MACE-MPA-0 (machine-learned potential) predicts that Ag substituting for Ni in RhPtNiAl3 [C2] (1 in 4) has a substitution energy of 1.31 eV.
PET-MAD-S 1.6 (machine-learned potential) gives I incorporated on the Te sublattice in Hg3ZnTe4 [P-43m] (1 in 16) a substitution energy of -0.35 eV.
PET-MAD-S 1.6 (machine-learned potential) predicts that Zr incorporated on the Hf sublattice in Hf3NbN4 [Pm-3m] (1 in 12) has a substitution energy of -0.12 eV.
PET-OMat-S (machine-learned potential) predicts that In substituting for Sn in SnSb2Se2Te2 [R3m] (1 in 4) (remark: doubtful: it includes the strain energy of another functional's geometry) has a substitution energy of 0.04 eV.
DFT-PBE predicts that S incorporated on the O sublattice in Mg6SnPbO2 [I4/mmm] (1 in 6) (remark: doubtful) has a substitution energy of 2.99 eV.
DFT (LDA) predicts that Mg incorporated on the Al sublattice (site 5 of 6) in Al6PAs5 [Pm] (1 in 12) has a substitution energy of 1.07 eV.
PBEsol+D3(BJ) gives C incorporated on the N sublattice (next to 2 Al and 2 Ga) in GaAl2N3 [Cmc21] (1 in 18) (remark: doubtful: it includes the strain energy of another functional's geometry) a substitution energy of 4.67 eV.
DFT-r2SCAN gives Pb substituting for In (site 3 of 4) in In4GaSb5 [Cm] (1 in 12) (remark: doubtful: it includes the strain energy of another functional's geometry) a substitution energy of 1.10 eV.
DFT-r2SCAN gives Ge incorporated on the Si sublattice (site 2 of 3) in Si5C [I-4m2] (1 in 45) a substitution energy of 0.17 eV.
DFT-r2SCAN predicts that Te substituting for As (next to 1 Sn and 3 Zn) in ZnSnAs2 [R3m] (1 in 14) has a substitution energy of 0.09 eV.
PET-OMat-S (machine-learned potential) predicts that Lu incorporated on the Ca sublattice in SrCaF4 [P4/mmm] (1 in 4) has a substitution energy of 1.74 eV.
DFT-PBEsol predicts that Sn incorporated on the In sublattice in ScInSi2O7 [C2] (1 in 4) has a substitution energy of 1.32 eV.
DFT (LDA) gives Sb substituting for Sn in TiSn2Se6 [P-3m1] (1 in 8) (remark: doubtful: it includes the strain energy of another functional's geometry) a substitution energy of 0.60 eV.
PBE+D3(BJ) predicts that I incorporated on the S sublattice in Hf2SSe3 [P3m1] (1 in 4) has a substitution energy of 0.84 eV.
DFT (LDA) gives P incorporated on the As sublattice (site 1 of 2) in In2Al2AsSb3 [Pm] (1 in 4) (remark: doubtful: it includes the strain energy of another functional's geometry) a substitution energy of 0.07 eV.
PET-OMat-S+D3(BJ) (machine-learned potential) predicts that Al incorporated on the Ge sublattice in phenacite-type Ge3N4 (1 in 12) has a substitution energy of -1.46 eV.